{"formula": "HfWO4", "sg": "Cmmm, #65", "xc": "PBEsol", "average DOS within approximately ±0.2 eV of the Fermi level [states/eV per atom]": 0.713}
{"formula": "CuSb2GaSe5", "sg": "P3m1, #156", "case": "free-standing 2D crystal, 2 layers thick", "xc": "PBE+D3(BJ)", "average DOS within approximately ±0.2 eV of the Fermi level [states/eV per atom]": 0.204}
{"formula": "VWGe2Si2 (110)", "sg": "P4/mmm, #123", "case": "4.6 Å slab", "xc": "r2SCAN", "average DOS within approximately ±0.2 eV of the Fermi level [states/eV per atom]": 0.678}
{"formula": "MoReS4", "sg": "Pmma, #51", "case": "free-standing 2D crystal, 2 layers thick", "xc": "PBE+D3(BJ)", "average DOS within approximately ±0.2 eV of the Fermi level [states/eV per atom]": 0.466}
{"formula": "Ti2SiGe", "sg": "C2/m", "xc": "PBEsol", "average DOS within approximately ±0.2 eV of the Fermi level [states/eV per atom]": 0.505}
{"formula": "1T-PtSe2", "sg": "P-3m1, #164", "case": "free-standing 2D crystal, 4 layers thick", "xc": "optB88-vdW", "remark": "doubtful", "average DOS within approximately ±0.2 eV of the Fermi level [states/eV per atom]": 0.174}
{"formula": "TiSnTaS6", "sg": "R3, #146", "case": "free-standing 2D crystal, 2 layers thick", "xc": "r2SCAN+D3(BJ)", "average DOS within approximately ±0.2 eV of the Fermi level [states/eV per atom]": 0.195}
{"formula": "ZrTi3N4", "sg": "R-3m", "case": "(11-20) surface, 7.7 Å film", "xc": "PBE", "average DOS within approximately ±0.2 eV of the Fermi level [states/eV per atom]": 0.513}
{"formula": "HfVSi4 (010)", "sg": "Amm2, #38", "case": "3.6 Å slab", "xc": "WC", "average DOS within approximately ±0.2 eV of the Fermi level [states/eV per atom]": 1.270}
{"formula": "Nb2AsP (100)", "sg": "Imm2, #44", "case": "8.4 Å slab", "xc": "optB88-vdW", "average DOS within approximately ±0.2 eV of the Fermi level [states/eV per atom]": 0.681}
{"formula": "TiNbGeSi3", "sg": "C2", "case": "(100) surface, 6.3 Å film", "xc": "PBEsol", "average DOS within approximately ±0.2 eV of the Fermi level [states/eV per atom]": 0.601}
{"formula": "BaCo2As2 (101)", "sg": "I4/mmm, #139", "case": "3.7 Å slab", "xc": "PBEsol", "average DOS within approximately ±0.2 eV of the Fermi level [states/eV per atom]": 0.999, "spin polarisation of the electronic states near the Fermi level [%]": -60.74}
{"formula": "Nb (001)", "sg": "Im-3m, #229", "case": "14.7 Å slab", "xc": "WC", "average DOS within approximately ±0.2 eV of the Fermi level [states/eV per atom]": 1.154}
{"formula": "orthorhombic Ag3Sn (100)", "case": "9.5 Å slab", "xc": "AM05", "average DOS within approximately ±0.2 eV of the Fermi level [states/eV per atom]": 0.264}
{"formula": "fcc Ru (110)", "case": "9.4 Å slab", "xc": "PBEsol", "average DOS within approximately ±0.2 eV of the Fermi level [states/eV per atom]": 1.396}
{"formula": "B2 RuAl", "xc": "r2SCAN+D3(BJ)+SOC", "average DOS within approximately ±0.2 eV of the Fermi level [states/eV per atom]": 0.761, "mean Fermi speed [10⁵ m/s]": 5.634}
{"formula": "HfTe3", "sg": "P2_1/m, #11", "case": "free-standing 2D crystal, 2 layers thick", "xc": "PBE+D3(BJ)", "average DOS within approximately ±0.2 eV of the Fermi level [states/eV per atom]": 0.326}
{"formula": "rhombohedral Bi (0001)", "sg": "R-3m, #166", "case": "11.6 Å slab", "xc": "PBEsol", "average DOS within approximately ±0.2 eV of the Fermi level [states/eV per atom]": 0.180}
{"formula": "1T-VS2", "case": "free-standing 2D crystal, 1L nanosheet", "xc": "LDA (VWN)", "average DOS within approximately ±0.2 eV of the Fermi level [states/eV per atom]": 0.792}
{"formula": "W6Mo", "sg": "C2/m, #12", "xc": "r2SCAN", "average DOS within approximately ±0.2 eV of the Fermi level [states/eV per atom]": 0.419}
{"formula": "NiAs-type VP", "sg": "P63/mmc", "xc": "rVV10", "average DOS within approximately ±0.2 eV of the Fermi level [states/eV per atom]": 0.618, "mean Fermi speed [10⁵ m/s]": 2.440}
{"formula": "rock-salt InAs (001)", "case": "14.4 Å slab", "xc": "PBE", "average DOS within approximately ±0.2 eV of the Fermi level [states/eV per atom]": 0.641}
{"formula": "TaNbRu2 (110)", "sg": "P4/mmm, #123", "case": "8.7 Å slab", "xc": "PBE", "average DOS within approximately ±0.2 eV of the Fermi level [states/eV per atom]": 1.043}
{"formula": "NiB", "sg": "Cmcm, #63", "xc": "PBE", "average DOS within approximately ±0.2 eV of the Fermi level [states/eV per atom]": 0.286, "mean Fermi speed [10⁵ m/s]": 4.543}